{"compound": "non-crystalline SiO₂ with 4.1 surface OH groups per square nanometer", "system": "HfI4 adsorbed on a full inhibitor layer of trimethoxy(propyl)silane (bound by Si(nPr)(OMe)3 + H* → SiC5H13O2* + CH4O; 2.8 per nm²), supercell area of 1.45 nm²", "method": "transition-state theory on ωB97M-V//r2SCAN+rVV10", "remark": "not checked against measurements; one patch of a glass that a learned potential made; the slab has a lower form; with estimated vibrations", "log10 of the rate constant of molecular desorption in s⁻¹ (150 °C)": 11.8, "log10 of the rate constant of molecular desorption in s⁻¹ (250 °C)": 13.0}
{"compound": "amorphous HfO2 with 6.7 OH per nm²", "system": "tetrakis(ethylmethylamido)hafnium adsorbed on a full inhibitor layer of acetylacetone (enol) (bound by Hacac + OH* → C5H7O2* + H2O; 3.3 per nm²), 1.19 nm² cell", "method": "transition-state theory on r2SCAN+rVV10", "remark": "not checked against measurements; crowded by its periodic images; one patch of a glass that a learned potential made; with estimated vibrations", "log10 of the rate constant of molecular desorption in s⁻¹ (150 °C)": 12.7}
{"compound": "amorphous Al2O3 with 7.2 OH per nm²", "system": "Mo(CO)6 adsorbed on a full inhibitor layer of hexafluoroacetylacetone (enol) (bound by Hhfac + OH* → C5HO2F6* + H2O; 2.7 per nm²), 1.11 nm² cell", "method": "transition-state theory on rev-vdW-DF2//r2SCAN+rVV10", "remark": "not checked against measurements; one patch of a glass that a learned potential made; the slab has a lower form; with estimated vibrations", "log10 of the rate constant of molecular desorption in s⁻¹ (150 °C)": 12.9}
{"compound": "hydroxylated (1̄11) surface of monoclinic ZrO₂, with 4.5 bridging OH groups per nm²", "system": "HfCl4 adsorbed on a full inhibitor layer of bis(dimethylamino)dimethylsilane (bound by SiMe2(NMe2)2 + H* → SiC4H12N* + C2H7N; 2.3 per nm²), supercell area of 1.33 nm²", "method": "transition-state theory on ωB97M-V//r2SCAN+rVV10", "remark": "not checked against measurements; the reference layer relaxed to a lower form; with estimated vibrations", "log10 of the rate constant of molecular desorption in s⁻¹ (150 °C)": 12.9}